Crystal	Case	Functional	Remark	ε_vert(0→-1) − EV(Ge) [eV]	Structural relaxation energy after vertical charging, q = 0 to q = -1 [eV]	Mass-weighted atomic displacement on charge capture or emission, ΔQ (0/-1) [amu^½ Å]
trivalent germanium bonded to three other Ge atoms near the Ge(001)/GeO2 interface (nitrided GeO2)	0.9 Å into the Ge from interface 1	HSE06 hybrid DFT	one site in one model; this method failed its lab check on Si and SiC	0.43	0.43	4.7